hydroxylated bixbyite-type Y2O3(111) (3.1 bridging OH nm⁻²), band of the O-H stretch of OH bonded to three Y (one mode per cell) at the reacting site before the step O-H* + SiMe3(NMe2) → O-SiMe3* + HNMe2, 1.9 nm² supercell | rev-vdW-DF2 | avg. bond length (stretching bonds) 0.971 angstrom
Q³ α-cristobalite SiO2(101) surface (4.9 SiOH nm⁻²), band of the antisymmetric C-H stretch of CH3 bonded to Hf (2 modes per cell) at the reacting site after the step O-H* + HfCp2Me2 → O-Hf(C5H5)2Me* + CH4, 1.6 nm² supercell | r2SCAN+rVV10 (remark: the product may have lower forms) | avg. bond length (stretching bonds) 1.097 angstrom | axial component of the bond's Cartesian interatomic force constant 29.5 eV/Å²
bare Ir(111), band of the C-H stretch of CH bonded to two C and Ir (the higher in wavenumber of 2 such; 4 modes per cell) at the reacting site after the step RuCp2 → Ru(C5H5)* + C5H5*, 1.0 nm² cell | DFT (PBEsol) (remark: the product may have lower forms) | avg. bond length (stretching bonds) 1.095 angstrom
β-Si3N4(0001) with 6.0 NH2 and 6.0 NH per nm², band of the C-C stretch of CH bonded to two C and Ru (mixed with the bend of CH bonded to two C and Ru; the higher in wavenumber of 2 such; one mode per cell) at the reacting site after the step Ru(chd)(CO)3 → Ru(chd)(CO)2* + CO (chd = 1,3-cyclohexadiene), 1.5 nm² cell | DFT (PBEsol) (remark: the product may have lower forms) | avg. bond length (stretching bonds) 1.428 angstrom
(NH2 + H)/GaN(10-10) at full coverage (one NH2 atop each surface Ga, one H atop each surface N), band of the symmetric N-H stretch of weakly hydrogen-bonded NH2 bonded to Ga (one mode per cell) at the reacting site after the step N-H* + HfCl4 → N-HfCl3* + HCl, 1.0 nm² supercell | r2SCAN+rVV10 (remark: the product may have lower forms) | avg. bond length (stretching bonds) 1.016 angstrom | axial component of the bond's Cartesian interatomic force constant 40.5 eV/Å² | H···Cl hydrogen bond distance 2.68 angstrom
Ru(0001), with a quarter layer of O in hcp hollows (2×2), band of the C-C stretch of CH3 bonded to C (2 modes per cell) at the reacting site after the step ZnEt2 → ZnEt* + Et*, 1.0 nm² cell | DFT (PBEsol) (remark: the product may have lower forms) | avg. bond length (stretching bonds) 1.516 angstrom
Al2O3(0001) (α phase, bare surface), band of the Si-O stretch of O bonded to three Al and Si (mixed with the symmetric Al-O stretch of O bonded to three Al and Si; one mode per cell) at the reacting site after the step SiMe2(NMe2)2 → SiMe2(NMe2)* + NMe2*, 1.4 nm² supercell | r2SCAN+rVV10 (remark: other bonds also changed, which the equation doesn't show; the product may have lower forms) | avg. bond length (stretching bonds) 1.703 angstrom | axial component of the bond's Cartesian interatomic force constant 15.1 eV/Å² | contribution of the assigned motion to the band 41 %
otherwise H-covered Si(111), band of the Si-H stretch of SiH bonded to three Si (one mode per cell) at the reacting site after the step BH3(g) → BH2* + H* (at two neighbouring top atoms (bare Si and bare Si)), 1.2 nm² cell | rev-vdW-DF2 (remark: the product may have lower forms) | avg. bond length (stretching bonds) 1.508 angstrom